* clean m-HfO2(001), surface O atom (bonded to 2 Hf; level with the adsorbate-free surface's top heavy atom) beside reacted Ta(NMe2)5 (split into C8H24N4Ta (on Hf and O) and C2H6N (on Hf)), coverage 0.95 per nm²: r2SCAN on r2SCAN+rVV10 geometries (remark: the surface is metastable, as it has a lower form; includes a rearrangement of the slab; other products may be lower) Bader atomic charge q(O) in the electronic ground state -1.24 e, O Bader charge (core-hole state, incl. hole charge) -0.75 e
* rutile SnO2 (space group P42/mnm), In on Sn's site, charge 0, spin 1/2, about Cs symmetry: PBEsol on HSE06 geometries combined contribution of all indium atoms to the net spin magnetisation 0.00 electrons, combined contribution of all oxygen atoms to the net spin magnetisation 1.03 electrons, combined contribution of all tin atoms to the net spin magnetisation -0.03 electrons